Computed values

Formula & Method & Density of states within about 0.2 eV of the Fermi level [states/eV per atom] & Mean Fermi velocity [10⁵ m/s] \\
\hline
simple hexagonal silicon & DFT-LDA & 0.369 & 14.36 \\